Calculated properties

clean a-HfO₂ surface, tricarbonyl(trimethylenemethane)ruthenium adsorbed on a full inhibitor layer of butanethiol (bound by BuSH → C4H9S* + H*; 0.8 per nm²), lateral cell area: 1.19 nm² / transition-state theory on r²SCAN+rVV10 (remark: not checked against measurements; one patch of a glass that a learned potential made; with estimated vibrations) / Arrhenius E_des for intact molecular desorption at 250 °C 1.12 eV / log10 of the desorption prefactor of the molecularly adsorbed species in s⁻¹ at 250 °C 17.0 / log10 of the rate coefficient for molecular desorption in s⁻¹ at 150 °C 3.7 / log10 of the rate coefficient for molecular desorption in s⁻¹ at 250 °C 6.3 / log10 of the rate coefficient for molecular desorption in s⁻¹ at 350 °C 8.0
methylated amorphous SiO₂ as a model for SiOCH, with 2.8 Si–CH₃ nm⁻² and 1.4 OH nm⁻², tris(tert-butoxy)(hydroxy)silane adsorbed on a full inhibitor layer of (dimethylamino)trimethylsilane (bound by SiMe3(NMe2) + H* → SiC3H9* + C2H7N; 0.7 per nm²), lateral cell area: 1.45 nm² / transition-state theory on ωB97M-V//r²SCAN+rVV10 (remark: not checked against measurements; one patch of a glass that a learned potential made; the slab may have a lower form; with estimated vibrations) / Arrhenius E_des for intact molecular desorption at 250 °C 0.92 eV / log10 of the rate coefficient for molecular desorption in s⁻¹ at 150 °C 8.7 / log10 of the rate coefficient for molecular desorption in s⁻¹ at 250 °C 10.8 / log10 of the rate coefficient for molecular desorption in s⁻¹ at 350 °C 12.2
bare TiN(100) slab, hydridodimethylaluminium adsorbed on a full inhibitor layer of aniline (bound by aniline → C6H6N* + ½ H2; 4.5 per nm²), less one molecule per cell,, lateral cell area: 1.78 nm² / transition-state theory on rev-vdW-DF2//r²SCAN+rVV10 (remark: not checked against measurements; with estimated vibrations) / Arrhenius E_des for intact molecular desorption at 250 °C 1.70 eV / log10 of the rate coefficient for molecular desorption in s⁻¹ at 150 °C -0.4 / log10 of the rate coefficient for molecular desorption in s⁻¹ at 250 °C 3.5 / log10 of the rate coefficient for molecular desorption in s⁻¹ at 350 °C 6.1
Mo(110)-(2×1)-O (0.5 ML, threefold hollow sites), MoO2Cl2 adsorbed, lateral cell area: 1.12 nm² / transition-state theory on rev-vdW-DF2//r²SCAN+rVV10 (remark: not checked against measurements; a bond of the adsorbed molecule is much longer than in the gas) / Arrhenius E_des for intact molecular desorption at 250 °C 2.04 eV / log10 of the rate coefficient for molecular desorption in s⁻¹ at 150 °C -6.1 / log10 of the rate coefficient for molecular desorption in s⁻¹ at 250 °C -1.4 / log10 of the rate coefficient for molecular desorption in s⁻¹ at 350 °C 1.7 / log10 of the rate coefficient for molecular desorption in s⁻¹ at 450 °C 4.0
pristine Ru(0001), bis(ethylcyclopentadienyl)ruthenium adsorbed on a full inhibitor layer of pinacolborane (bound by HBpin → BC6H12O2* + ½ H2; 2.5 per nm²), lateral cell area: 1.57 nm² / transition-state theory on r²SCAN+rVV10 (remark: not checked against measurements; with estimated vibrations) / Arrhenius E_des for intact molecular desorption at 250 °C 0.54 eV / log10 of the desorption prefactor of the molecularly adsorbed species in s⁻¹ at 250 °C 18.2 / log10 of the rate coefficient for molecular desorption in s⁻¹ at 150 °C 11.8 / log10 of the rate coefficient for molecular desorption in s⁻¹ at 250 °C 13.0
amorphous Si₃N₄ with surface densities of 4.3 NH₂ and 4.3 NH per nm², HfCl4 adsorbed on a full inhibitor layer of (3-aminopropyl)triethoxysilane (bound by APTES → SiC9H22NO3* + H*; 1.7 per nm²), lateral cell area: 1.16 nm² / transition-state theory on r²SCAN+rVV10 (remark: not checked against measurements; one patch of a glass that a learned potential made; the reference layer relaxed to a lower form; the slab has a lower form; with estimated vibrations) / Arrhenius E_des for intact molecular desorption at 250 °C 1.83 eV / log10 of the desorption prefactor of the molecularly adsorbed species in s⁻¹ at 250 °C 17.1 / log10 of the rate coefficient for molecular desorption in s⁻¹ at 150 °C -4.7 / log10 of the rate coefficient for molecular desorption in s⁻¹ at 250 °C -0.5 / log10 of the rate coefficient for molecular desorption in s⁻¹ at 350 °C 2.3
bare W(110), HfCl4 adsorbed on a full inhibitor layer of (dimethylamino)dimethyl(3,3,3-trifluoropropyl)silane (bound by SiMe2(C2H4CF3)(NMe2) → SiC6H13NF3* + CH3*; 1.3 per nm²), less one molecule per cell,, 1.48 nm² cell / transition-state theory on rev-vdW-DF2//r²SCAN+rVV10 (remark: not checked against measurements; with estimated vibrations) / Arrhenius E_des for intact molecular desorption at 250 °C 2.52 eV / log10 of the rate coefficient for molecular desorption in s⁻¹ at 150 °C -11.7 / log10 of the rate coefficient for molecular desorption in s⁻¹ at 250 °C -6.0 / log10 of the rate coefficient for molecular desorption in s⁻¹ at 350 °C -2.1
amorphous MoO3 with 4.1 OH per nm² (a model of molybdenum's native oxide), tricarbonyl(trimethylenemethane)ruthenium adsorbed on a full inhibitor layer of bis(dimethylamino)dimethylsilane (bound by SiMe2(NMe2)2 + H* → SiC4H12N* + C2H7N; 2.0 per nm²), less one molecule per cell,, 1.46 nm² cell / transition-state theory on r²SCAN+rVV10 (remark: not checked against measurements; one patch of a glass that a learned potential made; the reference layer relaxed to a lower form; with estimated vibrations) / Arrhenius E_des for intact molecular desorption at 250 °C 0.75 eV / log10 of the desorption prefactor of the molecularly adsorbed species in s⁻¹ at 250 °C 17.6 / log10 of the rate coefficient for molecular desorption in s⁻¹ at 150 °C 8.6 / log10 of the rate coefficient for molecular desorption in s⁻¹ at 250 °C 10.3 / log10 of the rate coefficient for molecular desorption in s⁻¹ at 350 °C 11.5